Calculated properties

CsRb(N3)Br [P4/nmm]
functional: r²SCAN
net magnetic moment μ: 0.00 μB per atom